Q: What does r2SCAN+DMFT at 600 K with a fixed double counting, paramagnetic, with an assumed rate for phonons give for ε-Co3N?
A: The resistivity at 600 K by DMFT is 78 μΩ cm and the paramagnet's Seebeck coefficient at 600 K by DMFT is 1 μV/K.

Task: estimate the r2SCAN+DMFT at 600 K, paramagnetic, with an assumed rate for phonons result for MgIrO4 [P2/c, monoclinic] (double counting: following, bands: r2scan, kelvin: 600) (remark: with mostly assumed scattering).
Answer: resistivity at 600 K by DMFT 174 μΩ cm and Seebeck coefficient at 600 K by DMFT -7.9 μV/K

Q: What does r2SCAN+DMFT at 600 K with a fixed double counting, paramagnetic, with an assumed rate for phonons give for Mn5Ga [Cmmm, orthorhombic]?
A: The resistivity at 600 K by DMFT is 164 μΩ cm and the Seebeck coefficient at 600 K by DMFT is 1.5 μV/K.

Task: estimate the r2SCAN+DMFT at 600 K with a fixed double counting, paramagnetic, with an assumed rate for phonons result for Heusler Co2MnGa.
Answer: resistivity at 600 K by DMFT 182 μΩ cm and Seebeck coefficient at 600 K by DMFT 3.7 μV/K